DFT results

Formula & Symmetry & Method & Density of states effective mass for electrons mde with the HSE06 hybrid functional [m_0] \\
\hline
ZnGeF6 & Fm-3m & HSE06 with spin-orbit coupling where it matters, at 300 K & 0.45 \\